OH-terminated amorphous HfO2 (6.7 OH nm⁻²), inhibitor layer of benzoic acid (bound by PhCOOH + OH* → C7H5O2* + H2O), 1.19 nm² cell; HSE06-D3(BJ)//r²SCAN+rVV10 (remark: r2SCAN+rVV10 missed its lab check on layers' densities and losses; one patch of a glass that a learned potential made); saturation coverage, until sites run out or further molecules gain over 1.0 eV less than the first 5.0 molecules per nm²
methylated a-SiO2 representing SiOCH, with surface densities of 2.8 nm⁻² for Si-CH3 and 1.4 nm⁻² for OH, bis(1-dimethylamino-2-propoxo)nickel adsorbed, 1.45 nm² cell; transition-state theory on optB88-vdW//r²SCAN+rVV10 (remark: not checked against measurements; one patch of a glass that a learned potential made; the slab may have a lower form); E_a(molecular desorption, 250 °C) in the Arrhenius rate law 1.48 eV; lg(k_des/s⁻¹), molecular desorption, T = 150 °C 1.2; lg(k_des/s⁻¹), molecular desorption, T = 250 °C 4.6; lg(k_des/s⁻¹), molecular desorption, T = 350 °C 6.8; lg(k_des/s⁻¹), molecular desorption, T = 450 °C 8.5
bare W(110) slab, bis(acetylacetonato)dioxomolybdenum adsorbed on a full inhibitor layer of bis(dimethylamino)dimethylsilane (bound by SiMe2(NMe2)2 → SiC4H12N* + C2H6N*; 1.3 per nm²), 1.48 nm² cell, gas at 10 Pa; transition-state theory on optB88-vdW//r²SCAN+rVV10 (remark: not checked against measurements; the inhibitors move aside, over an unknown barrier; with estimated vibrations); log10 θ_eq of the intact molecule at 250 °C, neglecting reactions 0.0
bare TiN(100), reaction Ru(tmm)(CO)3 → Ru(tmm)(CO)2* + CO* (Ru(tmm)(CO)3 = tricarbonyl(trimethylenemethane)ruthenium) at a full inhibitor layer of phenol (bound by phenol → C6H5O* + ½ H2; 5.6 per nm²), 1.78 nm² cell, gas at 10 Pa; transition-state theory on optB88-vdW//r²SCAN+rVV10 (remark: not checked against measurements; a surface atom is drawn up, over an unknown barrier; from a constrained structure, not a true saddle; the final products' energy is unknown; with estimated vibrations); log10 of net reaction events per site per second at 150 °C, disregarding competing reactions -68.3; log10 of net reaction events per site per second at 250 °C, disregarding competing reactions -55.7; log10 of net reaction events per site per second at 350 °C, disregarding competing reactions -47.1
bare Ru(0001) slab, reaction Co(CO)3(NO) → Co(CO)2(NO)* + CO* at a full inhibitor layer of (dimethylamino)trimethylsilane (bound by SiMe3(NMe2) → SiC5H14N* + ½ H2; 1.9 per nm²), less one molecule per cell,, 1.57 nm² cell; optB88-vdW//r²SCAN+rVV10 (remark: not checked against measurements; an unconfirmed saddle); transition-state energy relative to the separated reactants -3.75 eV; E_TS(inhibited) − E_TS(uninhibited), each at its best site -0.47 eV
NH2/H-terminated Si(100)-(2×1) (one of each per dimer, all NH2 on the same side of the dimer row), reaction N-H* + HfCl4 → N-HfCl3* + HCl at a full inhibitor layer of butanethiol (bound by BuSH + NH2* → C4H9S* + NH3; 3.4 per nm²), less one molecule per cell,, 1.18 nm² cell; optB88-vdW//r²SCAN+rVV10 (remark: not checked against measurements; from a constrained structure, not a true saddle); transition-state energy relative to the separated reactants 0.00 eV; activation barrier relative to the adsorbed state 1.56 eV; E_TS(inhibited) − E_TS(uninhibited), each at its best site 0.41 eV
bare Cu(111) slab, reaction Si(NCO)4 → Si(NCO)3* + NCO* at a full inhibitor layer of butanethiol (bound by BuSH → C4H9S* + ½ H2; 6.1 per nm²), less one molecule per cell,, 1.48 nm² cell; optB88-vdW//r²SCAN+rVV10 (remark: not checked against measurements); reaction energy to the adsorbed products, relative to the separated reactants 1.23 eV